DFT results

PBEsol at r2SCAN's lattice predicts that a C–Cr defect pair (C_Si–Crᵢ) in diamond cubic Si (q = 0, point group Cs) (remark: further local modes may be missing) has a mean distance from C to 3 Si neighbours (for the defect's C, 64-site cell, one k-point) of 1.951 Å.